| Compound | Space group | System | Theory | Remark | Formation energy E_f [eV] |
|---|---|---|---|---|---|
| SrAl₄ | #139 | neutral interstitial N atom, 25-atom supercell, Sr-rich conditions | WC | doubtful: it includes the strain energy of another functional's geometry | -1.42 |
| Al₆P₅As | #115 | neutral P-on-As antisite, vs. pure elements, 48 atoms/cell | PET-OMAD-S (machine-learned potential) | - | -0.30 |
| Sn3STe2 | P-3m1 | neutral Te vacancy, 24-atom cell, from the pure elements | PET-OMat-S (machine-learned potential) | - | 1.64 |
| PbSiC₂ | #156 | neutral Si vacancy defect (site 1 of 2), vs. pure elements, 32 atoms/cell | PBE | doubtful: it includes the strain energy of another functional's geometry | 6.03 |
| MgAl₂ | #164 | neutral Al-on-Mg antisite, 27-atom supercell, Al-rich conditions | r2SCAN | doubtful: it includes the strain energy of another functional's geometry | -0.01 |
| Cd₂SSe | #156 | neutral S interstitial, vs. pure elements, 36 atoms/cell | PBEsol | - | 1.36 |
| Sb4Se3Te3 | P-1 | neutral Te vacancy (6-fold site), 30-atom cell, from the pure elements | SevenNet-l3i5+D3(BJ) (machine-learned potential) | - | 1.11 |
| ZrTi2N3 | P-3m1 | neutral Ti-on-Zr antisite, 24-atom cell, from the pure elements | optB88-vdW | doubtful: it includes the strain energy of another functional's geometry | -0.06 |
| Ti₆CN₅ | #2 | neutral Ti vacancy defect (next to 2 C and 4 N), vs. pure elements, 24 atoms/cell | PBEsol | - | 5.10 |
| GeSn₃O₈ | #10 | neutral Sn-on-Ge antisite, vs. pure elements, 48 atoms/cell | PBE | doubtful: it includes the strain energy of another functional's geometry | -0.14 |
| Ge₃Si₃N₈ | #6 | neutral Ge vacancy defect (site 3 of 3), vs. pure elements, 28 atoms/cell | PBEsol | - | 9.47 |
| red copper oxide | #224 | neutral interstitial H atom, 24-atom supercell, O-rich conditions | PBE | doubtful: it includes the strain energy of another functional's geometry | 0.97 |
| In₂GaSbAs₂ | #156 | neutral In interstitial, vs. pure elements, 24 atoms/cell | PBE+D3(BJ) | doubtful | 1.85 |
| M'-YTaO4 | P2/c | neutral Y-on-Ta antisite, 24-atom cell, from the pure elements | LAK | doubtful: it includes the strain energy of another functional's geometry | 5.33 |
| PbSnTe₂ | #166 | neutral Pb interstitial, vs. pure elements, 28 atoms/cell | PBEsol | - | 2.22 |
| MoN | P63/mmc | neutral Mo vacancy (site 2 of 2), 32-atom cell, Mo-rich | LDA | doubtful: it includes the strain energy of another functional's geometry | 0.62 |
| TiRhCu₂Al₈ | #89 | neutral Cu vacancy defect (site 1 of 2), vs. pure elements, 24 atoms/cell | PBEsol | - | 1.57 |
| polar orthorhombic zirconium(IV) oxide | - | neutral O vacancy defect (4-fold site), 24-atom supercell, O-rich conditions | PBE | doubtful: it includes the strain energy of another functional's geometry | 5.72 |
| Ge₃SiO₈ | #12 | neutral Si vacancy defect, vs. pure elements, 48 atoms/cell | r2SCAN | - | 15.59 |
| sinoite (disilicon dinitride oxide) | - | neutral N vacancy defect, vs. pure elements, 30 atoms/cell | SevenNet-0 (machine-learned potential) | - | 5.20 |
| WMo₃Se₈ | #187 | neutral Se vacancy defect (site 1 of 4), vs. pure elements, 36 atoms/cell | PET-OMat-S+D3(BJ) (machine-learned potential) | - | 3.43 |
| ZrTi3Si8 | Cm | neutral Si-on-Ti antisite (site 1 of 2), 24-atom cell, from the pure elements | revPBE | doubtful: it includes the strain energy of another functional's geometry | 4.44 |
| MgZnO₂ | #166 | neutral Mg-on-Zn antisite, +2.4% biaxial strain in the (0001) plane (cubic {111}), 28-atom supercell, referenced to the pure elements | PBE+D3(BJ) | doubtful: it includes the strain energy of another functional's geometry | -2.93 |
| HfZr₃O₈ | #38 | neutral O vacancy defect (site 1 of 6), vs. pure elements, 24 atoms/cell | LDA | doubtful: it includes the strain energy of another functional's geometry | 6.77 |
| Cd2HgSeTe2 | P3m1 | neutral Cd-on-Hg antisite, 24-atom cell, from the pure elements | PBEsol | - | -0.47 |
| Pb₄S₃Se | #166 | neutral Se vacancy defect, vs. pure elements, 32 atoms/cell | PBE | - | 2.26 |
| Sn₄Ge₂Se₃Te₃ | #6 | neutral Ge vacancy defect (next to 1 Se and 5 Te), vs. pure elements, 24 atoms/cell | r2SCAN | - | 0.15 |
| In4Al3GaSe12 | R3 | neutral Ga-on-In antisite (site 2 of 4), 40-atom cell, from the pure elements | PBE | - | 0.17 |
| VZn₃ | #221 | neutral Zn-on-vanadium antisite, 32-atom supercell, V-rich conditions | PBEsol | - | 1.05 |
| B3Al3P5As | Pmm2 | neutral As interstitial, 24-atom cell, from the pure elements | PBE | - | 3.37 |
| PtCuAl₄ | #166 | neutral interstitial C atom, vs. pure elements, 24 atoms/cell | r2SCAN+SOC | doubtful: it includes the strain energy of another functional's geometry | 2.38 |
| SiGe | #160 | neutral Ge vacancy defect (next to 1 Ge and 3 Si), Si-rich limit, 32-atom supercell under +0.5% (0001) biaxial strain ({111} of the parent cubic lattice) | PBEsol | - | 3.44 |